{"compound": "zinc-blende HgSe", "space_group": "F-43m", "system": "+1.2% biaxial strain in the (111) plane", "method": "DFT-PBEsol", "energy relative to the unstrained cell [meV/atom]": 1.878, "mean in-plane stress, positive in tension [GPa]": 0.991}